Calculated properties

compound; symmetry; case; theory; result
cubic Nb6MnRh; #200; neutral Rh vacancy, 32-atom host supercell, chemical potentials taken from the elemental phases; MACE-MPA-0 (machine-learned potential); energy of formation 4.0 eV
Sc2TeSe; P63/mmc; (11-20) surface, 7.8 Å film; r2SCAN meta-GGA; surface energy γ 0.9 J/m2